hexagonal CrSi2 (space group P6422), +1.2% uniaxial strain along [0001] / PET-MAD-S 1.6 (machine-learned potential) / strain-induced change in total energy: 1.635 meV atom⁻¹ / applied uniaxial stress (σ > 0 for tension): 3.683 GPa
cubic LaAlO3 (space group Pm-3m), -4.5% uniaxial strain along [111], other dimensions held / DFT-PBEsol / strain-induced change in total energy: 32.03 meV atom⁻¹ / applied uniaxial stress (σ > 0 for tension): -21.80 GPa
WZ AlAs, +3.6% biaxial strain in the (10-10) plane, other dimensions held / DFT-PBEsol / strain-induced change in total energy: 30.55 meV atom⁻¹ / mean in-plane stress σ_∥ (positive = tensile): 5.444 GPa
wolframite-type MgWO4, -2% biaxial strain in the (010) plane / DFT (r2SCAN) / strain-induced change in total energy: 8.539 meV atom⁻¹ / mean in-plane stress σ_∥ (positive = tensile): -6.056 GPa
Al3GaSb4 (space group P-43m), +2% biaxial strain in the (001) plane / PET-OMAD-S (machine-learned potential) / strain-induced change in total energy: 5.443 meV atom⁻¹ / mean in-plane stress σ_∥ (positive = tensile): 1.516 GPa
rhombohedral BiCoO3 (space group R3c), +1% biaxial strain in the (0001) plane / DFT-PBEsol / strain-induced change in total energy: 2.041 meV atom⁻¹ / mean in-plane stress σ_∥ (positive = tensile): 3.277 GPa
AlNi (space group R-3m), +3% biaxial strain in the (0001) plane / EAM (force field) / strain-induced change in total energy: 18.08 meV atom⁻¹ / mean in-plane stress σ_∥ (positive = tensile): 7.107 GPa
monoclinic ordered AgBr0.5I0.5 (space group C2/m), +2.4% shear strain between [010] and [100] / DFT-PBE / strain-induced change in total energy: 0.461 meV atom⁻¹ / shearing stress (τ): 0.221 GPa
monoclinic ordered InP0.75As0.25 (space group Cm), +0.5% biaxial strain in the (001) plane / MACE-MPA-0 (machine-learned potential) / strain-induced change in total energy: 0.408 meV atom⁻¹ / mean in-plane stress σ_∥ (positive = tensile): 0.478 GPa
CuPt-ordered InGaAs2 (space group R3m), -1% biaxial strain in the (0001) plane / DFT-PBE / strain-induced change in total energy: 2.007 meV atom⁻¹ / mean in-plane stress σ_∥ (positive = tensile): -1.190 GPa
α-Ga2O3 (space group R-3c), +1% uniaxial strain along [0001] / PET-OMAD-S (machine-learned potential) / strain-induced change in total energy: 0.841 meV atom⁻¹ / applied uniaxial stress (σ > 0 for tension): 2.713 GPa
orthorhombic Fe3Pt4Ni5 (space group Pmmm), -1.2% uniaxial strain along [001] / EAM (force field) / strain-induced change in total energy: 0.393 meV atom⁻¹ / applied uniaxial stress (σ > 0 for tension): -0.837 GPa
rhombohedral HfTi3C3N (space group R3m), -1.5% biaxial strain in the (0001) plane / PET-OMat-S (machine-learned potential) / strain-induced change in total energy: 7.943 meV atom⁻¹ / mean in-plane stress σ_∥ (positive = tensile): -8.035 GPa
GeSi2 (space group C2/m), +3.6% uniaxial strain along [100], other dimensions held / Tersoff (force field) / strain-induced change in total energy: 14.51 meV atom⁻¹ / applied uniaxial stress (σ > 0 for tension): 6.057 GPa
wurtzite GaP (space group P63mc), +1.5% biaxial strain in the (0001) plane, other dimensions held / PET-OMAD-S (machine-learned potential) / strain-induced change in total energy: 5.312 meV atom⁻¹ / mean in-plane stress σ_∥ (positive = tensile): 2.745 GPa
Sr2CoMnO5 (space group P4/mmm), +2.4% uniaxial strain along [001], other dimensions held / MACE-MPA-0 (machine-learned potential) / strain-induced change in total energy: 4.418 meV atom⁻¹ / applied uniaxial stress (σ > 0 for tension): 4.398 GPa
orthorhombic ordered Sn0.5Ge0.5O2 (space group Pmn21), -1% uniaxial strain along [100] / rigid-ion Morse (force field) / strain-induced change in total energy: 1.207 meV atom⁻¹ / applied uniaxial stress (σ > 0 for tension): -3.669 GPa
orthorhombic GeSbSe (space group Pnna), -1.5% biaxial strain in the (001) plane / PET-OMAD-S+D3(BJ) (machine-learned potential) / strain-induced change in total energy: 2.480 meV atom⁻¹ / mean in-plane stress σ_∥ (positive = tensile): -1.020 GPa
cubic NaLiSiH6 (space group F-43m), +1% uniaxial strain along [111] / DFT (r2SCAN) / strain-induced change in total energy: -0.047 meV atom⁻¹ / applied uniaxial stress (σ > 0 for tension): 0.593 GPa
tetragonal rutile SnO2, +3% uniaxial strain along [001] / MACE-MPA-0 (machine-learned potential) / strain-induced change in total energy: 8.651 meV atom⁻¹ / applied uniaxial stress (σ > 0 for tension): 7.336 GPa
monoclinic ZrTa4C5 (space group C2/m), -2.4% biaxial strain in the (001) plane / PET-OMat-S (machine-learned potential) / strain-induced change in total energy: 26.88 meV atom⁻¹ / mean in-plane stress σ_∥ (positive = tensile): -16.09 GPa
AgCu2Al3 (space group Fmm2), +0.8% biaxial strain in the (001) plane / PET-OMat-S (machine-learned potential) / strain-induced change in total energy: 0.809 meV atom⁻¹ / mean in-plane stress σ_∥ (positive = tensile): 1.046 GPa
Si3C2Ge (space group I-4m2), -4.5% biaxial strain in the (001) plane / DFT-PBEsol (remark: doubtful) / strain-induced change in total energy: 41.21 meV atom⁻¹
monoclinic ordered CuInS1.5Se0.5 (space group C2), +1% uniaxial strain along [010], other dimensions held / DFT (r2SCAN) / strain-induced change in total energy: 0.624 meV atom⁻¹ / applied uniaxial stress (σ > 0 for tension): 0.899 GPa
TiN, -0.75% biaxial strain in the (001) plane / MEAM (force field) / strain-induced change in total energy: 2.387 meV atom⁻¹ / mean in-plane stress σ_∥ (positive = tensile): -5.401 GPa
MgZnSe2 (space group R3m), -1.5% uniaxial strain along [0001] / DFT-PBE / strain-induced change in total energy: 1.315 meV atom⁻¹ / applied uniaxial stress (σ > 0 for tension): -1.102 GPa
rhombohedral InGaScAlO6 (space group R3), -1.5% uniaxial strain along [0001] / MACE-MPA-0 (machine-learned potential) / strain-induced change in total energy: 1.651 meV atom⁻¹ / applied uniaxial stress (σ > 0 for tension): -3.195 GPa
cubic BaZrO3, -0.8% biaxial strain in the (110) plane / DFT-PBE / strain-induced change in total energy: 2.025 meV atom⁻¹ / mean in-plane stress σ_∥ (positive = tensile): -2.482 GPa
tetragonal KMgSb (space group P4/nmm), -3% biaxial strain in the (001) plane, other dimensions held / DFT-PBE / strain-induced change in total energy: 11.97 meV atom⁻¹ / mean in-plane stress σ_∥ (positive = tensile): -2.088 GPa
Sc2GaAl (space group Cmmm), +2.4% biaxial strain in the (100) plane, other dimensions held / PET-OMAD-S (machine-learned potential) / strain-induced change in total energy: 11.30 meV atom⁻¹ / mean in-plane stress σ_∥ (positive = tensile): 3.868 GPa
Cs2AgSbBr6 double perovskite, -2% biaxial strain in the (001) plane / DFT (LDA) / strain-induced change in total energy: 6.541 meV atom⁻¹ / mean in-plane stress σ_∥ (positive = tensile): -1.706 GPa
ordered MoS1.5Te0.25Se0.25, nanosheet, -1.5% biaxial strain in its plane / Stillinger-Weber (force field) / strain-induced change in total energy: 5.294 meV atom⁻¹ / mean normal membrane stress (tension positive): -1.984 N/m